DFT results

Q: What does GGA-PBEsol give for GaInO₃ [Cm, monoclinic]?
A: The average distance from the In site to its 4 nearest neighbors is 2.096 Å.

Q: What does PET-OMAD-S (machine-learned potential) give for In2Ga2AlN5 [Imm2]?
A: The atomic volume is 12.7 A^3/atom.

Task: estimate the rev-vdW-DF2 result for ordered As₂Se₀.₅S₀.₅ [P3̄m1, trigonal].
Answer: DOS near EF (about ±0.4 eV) 0.385 states/eV per atom

Q: What does revPBE give for Cl₃I₃Rb₂Te [R3m, rhombohedral]?
A: The mh* (harmonic average over directions) is 1.642 m_0.

Q: What does r²SCAN give for a sheet of ZrPI (+2% biaxial strain in its plane)?
A: The mh* (harmonic average over directions) is 2.309 m_0, the E_strain is 7.590 meV per atom and the mean in-plane 2D stress (positive = tensile) is 1.320 N/m.

Task: estimate the optB88-vdW result for Co₂NiSi₆ [P3̄m1, trigonal] (at 6 GPa).
Answer: atomic volume 12.6 A^3/atom

Q: What does GGA-PBEsol give for Al₅Ni₃ [P4/mmm, tetragonal] (+1% biaxial strain in the (001) plane)?
A: The a is 3.877 Å, the length of lattice vector c is 6.803 Å, the crystal density is 5.051 g/cm^3, the average nearest-neighbor distance is 2.531 Å, the shortest Al nearest-neighbour distance is 2.480 Å and the longest center-to-vertex distance in the Al coordination polyhedron is 2.741 Å.

Q: What does r²SCAN give for ordered Sn₂.₂₅Si₀.₇₅O₄ [C222, orthorhombic] (-1.5% biaxial strain in the (001) plane)?
A: The a is 11.58 Å, the lattice parameter b is 11.80 Å, the length of lattice vector c is 5.760 Å, the crystal density is 5.947 g/cm^3, the average nearest-neighbor distance is 1.908 Å and the shortest Si nearest-neighbour distance is 1.747 Å.